Computed values

RbTaB2O6 (Cm) was studied in r2SCAN meta-GGA, where its incompressibility equals 84 GPa.
double perovskite Sr₂ScSbO₆ (#14) was studied in r2SCAN meta-GGA, where its incompressibility equals 159 GPa.
Within r2SCAN meta-GGA, Li2GeF6 (P321) is found to have an incompressibility of 50 GPa.
Ba2NF (P-3m1) was studied in r2SCAN+rVV10, where its incompressibility equals 54 GPa.